Computed values

Q: What does r²SCAN give for orthorhombic Ni2YEuGe4 [Amm2, No. 38]?
A: The density of states at the Fermi energy is 0.53 per eV per atom.

Q: What does r²SCAN give for tetragonal Zn12Sr [I4/mmm, No. 139]?
A: The density of states at the Fermi energy is 0.22 per eV per atom.

Task: estimate the r²SCAN result for tetragonal Pd4La2Ge3As [P4mm, No. 99].
Answer: density of states at the Fermi energy 0.44 per eV per atom

Task: estimate the r²SCAN result for rhombohedral Zn3BaK2F12 [R-3m, No. 166].
Answer: density of states at the Fermi energy 0.20 per eV per atom